DFT results

Calculations on NbRhCoGa (space group F-43m) with GGA-PBEsol yield a magnetic moment of 0.48 μB per atom. With HSE, we obtain for the (11-20) surface of RbNiBr3 (space group P63/mmc) (14.5 Å film) (remark: not the ground state) a magnetic moment of 0.40 μB per atom. With HISS, we obtain for a (010)-oriented surface of Co2O7P2 (space group P2_1/c) (d_slab = 9.7 Å) (remark: not the ground state) a magnetic moment of 0.55 μB per atom. With GGA-PBEsol, we obtain for a (100) film of Fe2Co3Ni2 (about 8 Å thick (on the ordered crystal's own axes), with Cu for the outermost Fe) a magnetic moment of 1.28 μB per atom. With HSE, we obtain for CFeGaLa2 (space group P4/mmm) a magnetic moment of 0.51 μB per atom. Calculations on FeIn3Ir4O14 (space group R-3m) with GGA-PBEsol (remark: doubtful) yield a magnetic moment of 0.13 μB per atom. With BLYP, we obtain for a (100)-oriented surface of Hf2O8TiW (space group Imm2) (d_slab = 10.0 Å) a magnetic moment of 0.14 μB per atom. Calculations on a sheet of monoclinic VTe2 (space group C2/m) (1 layer) with r²SCAN+D3(BJ) yield a magnetic moment of 0.43 μB per atom.